First-principles data

Ag2BiIO6 (C2/m); DFT-HSE06; computed least direct gap: 2.45 eV
CuWNO6 (P-1); r²SCAN+rVV10; volume: 11.9 Å³/atom
SbAsSe4 (#1); r²SCAN+rVV10; volume: 27.2 Å³/atom
MoLaN3 (#15); DFT-PBEsol; volume: 15.9 Å³/atom
Nb2Mg5O10 (#2), non-spin-polarized; DFT-r2SCAN; volume: 11.4 Å³/atom
CoAgAs (P-62m); r²SCAN+rVV10; largest atomic moment: 1.34 μB; magnetisation: 0.00 T; size of the spin polarisation at Fermi level: 0.00 %; lead of parallel spins over the best other order: -35 meV per magnetic atom
CoF3 (cobalt(III) fluoride) (#62); HSE06 fit to orders, Monte Carlo (remark: classical, and 529 K with the quantum factor); Néel temperature by the fit to orders in HSE06: 352 K; vs measured: CoF3 (R-3c): Néel temperature 460 K (Mössbauer spectroscopy)
RuBiO3F (#9); DFT-HSE06; computed band gap: 1.41 eV
ordered Mg0.125Hg0.875Te(100) slab (#216); r²SCAN+rVV10; ionization energy: 5.35 eV
Bi8Te7 (#12); r²SCAN+rVV10; density: 8.13 g/cm³; cohesive energy: 2.73 eV/atom; states at Fermi level: 0.045 per eV per atom
AlScCa3Sb4 (#161); DFT-r2SCAN; density: 4.27 g/cm³; energy above competing phases: 103 meV/atom; cohesive energy: 3.61 eV/atom
Mo2AlFeNa2O10 (#156); r²SCAN+U; computed band gap: 2.18 eV
AlPtMn2 (#119); DFT-r2SCAN; density: 9.61 g/cm³; energy above competing phases: 4 meV/atom; cohesive energy: 4.56 eV/atom; states at Fermi level: 0.44 per eV per atom
BaAl2O4 (barium monoaluminate) (#182); SCAN; formation energy: -3.37 eV/atom; vs measured: BaAl2O4 (P63): formation enthalpy -2327.6 kJ/mol (298 K)
ZrF4 (Cmcm); DFT-HSE06; computed band gap: 7.25 eV
Sn2Ba (#164), element: Sn; r²SCAN, calibrated; isomer shift of ¹¹⁹Sn: 2.17 mm/s
Au3Ir2 (#14); DFT-r2SCAN; density: 19.91 g/cm³; energy above competing phases: 38 meV/atom; cohesive energy: 4.87 eV/atom; states at Fermi level: 0.53 per eV per atom
spinel zinc thioaluminate(111) slab; DFT-r2SCAN; surface energy: 0.72 J/m2
RuK4O4 (#87); DFT-r2SCAN; density: 3.16 g/cm³; cohesive energy: 3.64 eV/atom
Ba2Ag2PbBi2Te4 (R-3m); r²SCANh; computed least direct gap: 0.17 eV; density: 6.70 g/cm³; energy above competing phases: 80 meV/atom
Os5TaSc2B2 (#127); DFT-r2SCAN; net magnetic moment: 0.00 μB/atom
CoAgCaF6 (#9); r²SCAN+U; largest atomic moment: 2.60 μB; magnetisation: 0.00 T; lead of parallel spins over the best other order: -12 meV per magnetic atom
MgZnScAlS5 (P3m1); HSE06, on r²SCAN's cells; HSE06 gap's change for 1% of stretch in the plane: 202 meV
Cs3CdO5N (#2); DFT-r2SCAN; bulk modulus: 17 GPa
Rb3YAs2O8 (#164); a fit to the RPA's screening (on r²SCAN's bands); inverse range of the screening: 1.35 Å⁻¹
LiFeAsO4 (lithium iron arsenate) (#82); r²SCAN+U (remark: the magnetic order is undecided); largest atomic moment: 3.37 μB; magnetisation: 0.50 T; lead of parallel spins over the best other order: -0.1 meV per magnetic atom
CuBO3 (#51); r²SCAN+U+rVV10; bulk modulus: 95 GPa
Fr4SrCdTe4 (I222), (010) surface; r²SCAN+rVV10; ionization energy: 3.84 eV
NiMnRuO4 (Imma); r²SCAN+U; formation energy: -1.47 eV/atom
Fe(SCN)2 (iron(II) thiocyanate) (#12), compare: mixture; DFT (LDA); volume in LDA: 13.33 Å³ per atom; formation energy in LDA: 0.061 eV per atom
Rh3GaFeCu3O9 (#156); r²SCAN+U; largest atomic moment: 4.03 μB; lead of parallel spins over the best other order: -7 meV per magnetic atom
Mg2AlCr3O12C2 (#146); DFT-r2SCAN; computed band gap: 2.55 eV